Simulation summary

## tetragonal KNa₂PO₄ (I4̄2m)
DFT-r2SCAN results
atomic volume: 13.8 Å3/atom

## pyrochlore neodymium dititanate
DFT-r2SCAN results
modulus of rigidity (G): 103 GPa
Young's modulus (Y): 264 GPa

## tetragonal yttrium oxybromide (YOBr) (P4/nmm)
G0W0@r2SCAN results
quasi-particle gap from single-shot GW: 6.71 eV

## Er4Cu(C2O4)2(HPO3)4(OH)·7H2O (P1)
DFT-r2SCAN results
volumetric mass density: 3.68 g/cm^3
energy relative to the most stable decomposition products: 135 meV per atom

## Si: the Si(001) surface with 4 Cl added and 2 Si removed, structure fdf3bf
Our DFT code (PBEsol) results
E − E_initial: -0.78 eV

## cubic Y₂RuPd (Fm3̄m)
DFT-r2SCAN results
heat of formation: -0.62 eV per atom

## 800 nm Ga₁₄In₂₂N₃₆ layer (doping level 4E17/cm³) containing Ca impurities
VASP (HSE06 on PBE+U geometries) results
Et − Ev: 0.4554 eV
log₁₀ of the SRH-limited carrier lifetime: -9.50 s
VOC: 0.904 V
solar energy conversion efficiency: 5.67 %
log₁₀ of the dark current density J_dark: -14.8 A/cm²

## UMoO6 (P-1)
r2SCAN+rVV10 results
total magnetic moment per atom: 0.00 Bohr magnetons per atom

## MgCo2O4 (Fd-3m)
DFT-r2SCAN results
volumetric mass density: 5.19 g/cm^3
energy relative to the most stable decomposition products: -38 meV per atom
energy of cohesion: 5.06 eV per atom

## BiCdSbO6 (P312)
DFT-HSE06 results
calculated Eg: 2.20 eV

## Y₂CdS₄ thiospinel
r2SCAN+rVV10 results
heat of formation: -1.95 eV per atom

## hexagonal AgAuBe₆₈ (P6̄)
DFT-r2SCAN results
heat of formation: 0.02 eV per atom

## tetragonal Nb₄PtSiSb₂ (I4/mcm)
DFT-r2SCAN results
total magnetic moment per atom: 0.00 Bohr magnetons per atom

## Sm3Co2In4 (P-6)
DFT-r2SCAN results
heat of formation: -0.42 eV per atom

## orthorhombic gallium oxychloride (GaOCl) (Pca2₁)
r2SCAN+rVV10 results
DOS effective mass of electrons mde: 0.46 m₀
smallest principal value of the conduction-band effective mass tensor: 0.37 m₀
effective electron mass mn* in the direction of largest mass: 0.62 m₀
splitting between the lowest and next conduction bands at the conduction band minimum: 3.11 eV
hole density-of-states effective mass: 3.80 m₀
hole effective mass in the lightest direction: 1.92 m₀

## tetragonal HfGeTe (P4/nmm), face: (0 0 1)
r2SCAN, with faces that a learned potential relaxed and DFT didn't results
E_f (5 nm NP, from slabs relaxed by MLIP, not DFT): -0.573 eV per atom